First-principles data

According to PBEsol+DMFT, Mn substituting for Mg in Mg3N2 [Ia-3] (1 in 24) has a highest long-lived on-site d-electron moment in the paramagnetic (PM) phase of 4.699 Bohr magnetons and a maximum instantaneous local moment of a d shell of 4.731 Bohr magnetons. At the PBEsol+DMFT level, Ba2CrNbO6 [Fm-3m] (remark: not the ground state) shows a highest long-lived on-site d-electron moment in the paramagnetic (PM) phase of 2.905 Bohr magnetons and a maximum instantaneous local moment of a d shell of 3.059 Bohr magnetons. According to PBEsol+DMFT, the Hg_Ag defect in AgMnBr3 [C2/m] (25% Hg) has a highest long-lived on-site d-electron moment in the paramagnetic (PM) phase of 4.863 Bohr magnetons and a maximum instantaneous local moment of a d shell of 4.876 Bohr magnetons. At the PBEsol+DMFT level, the Mn2FeAs (110) surface [F-43m] (6.0 Å film) shows a highest long-lived on-site d-electron moment in the paramagnetic (PM) phase of 3.161 Bohr magnetons and a maximum instantaneous local moment of a d shell of 3.403 Bohr magnetons. According to PBEsol+DMFT, the Ag2Cr2SiS6 (010) surface [C2/m] (5.1 Å film) (remark: not the ground state) has a highest long-lived on-site d-electron moment in the paramagnetic (PM) phase of 3.263 Bohr magnetons and a maximum instantaneous local moment of a d shell of 3.479 Bohr magnetons. According to PBEsol+DMFT, the CoPt8 (100) surface [I4/mmm] (8.2 Å film) has a highest long-lived on-site d-electron moment in the paramagnetic (PM) phase of 1.714 Bohr magnetons, a maximum instantaneous local moment of a d shell of 1.963 Bohr magnetons and a mass enhancement m*/m of 1.868. According to PBEsol+DMFT, the Va_Fe⁰ defect in Y3Fe2Ge7 [P2/m] (24-atom cell) has a highest long-lived on-site d-electron moment in the paramagnetic (PM) phase of 0.514 Bohr magnetons and a maximum instantaneous local moment of a d shell of 1.797 Bohr magnetons. At the PBEsol+DMFT level, HfNb3V2N6 [P3m1] shows a highest long-lived on-site d-electron moment in the paramagnetic (PM) phase of 0.167 Bohr magnetons and a maximum instantaneous local moment of a d shell of 1.717 Bohr magnetons. At the PBEsol+DMFT level, L12 Fe3Pt [Pm-3m] shows a highest long-lived on-site d-electron moment in the paramagnetic (PM) phase of 2.265 Bohr magnetons and a maximum instantaneous local moment of a d shell of 2.640 Bohr magnetons. According to PBEsol+DMFT, antiperovskite Ti3InN has a highest long-lived on-site d-electron moment in the paramagnetic (PM) phase of 0.250 Bohr magnetons and a maximum instantaneous local moment of a d shell of 1.620 Bohr magnetons. At the PBEsol+DMFT level, Be substituting for O in BaNiO3 [P63mc] (4.17% Be) shows a highest long-lived on-site d-electron moment in the paramagnetic (PM) phase of 0.925 Bohr magnetons and a maximum instantaneous local moment of a d shell of 1.321 Bohr magnetons. According to PBEsol+DMFT, Na2H4NiSe2O10 [P-1] has a highest long-lived on-site d-electron moment in the paramagnetic (PM) phase of 1.880 Bohr magnetons and a maximum instantaneous local moment of a d shell of 1.913 Bohr magnetons.